Computed values

Compound  Case  Method  Remark  Result
loss of one H atom from adsorbed CH3C(O)CHCHC(CC)CC to the Ru(10-11) surface, leaving CH2C(O)CHCHC(CC)CC* and H*  -  harmonic transition-state theory on r2SCAN+rVV10//rev-vdW-DF2  the same calculation in rev-vdW-DF2 missed its lab check on barriers; the barrier may be far too high, as the path may not begin at the reactant's lowest pose  decadic logarithm of the forward rate coefficient in s⁻¹ at 200 °C 8.3; decadic logarithm of the forward rate coefficient in s⁻¹ at 300 °C 9.1; decadic logarithm of the forward rate coefficient in s⁻¹ at 400 °C 9.7; log₁₀(k_−1/s⁻¹), reverse step, per site with θ = 1 for each reacting adsorbate, T = 300 °C 3.3
reaction Mo(PhEt)* + O* → Mo(cyclo[C(CHCH3)CHCHCHCHCH])* + OH* on Mo(111)  PhEt: ethylbenzene  harmonic transition-state theory on optB88-vdW//rev-vdW-DF2  the same calculation in rev-vdW-DF2 missed its lab check on barriers  log10 of the forward reaction rate per site in s⁻¹ at unit coverages and 200 °C 2.6; log10 of the forward reaction rate per site in s⁻¹ at unit coverages and 300 °C 4.2; log10 of the forward reaction rate per site in s⁻¹ at unit coverages and 400 °C 5.4; log₁₀(k_−1/s⁻¹), reverse step, per site with θ = 1 for each reacting adsorbate, T = 300 °C 7.4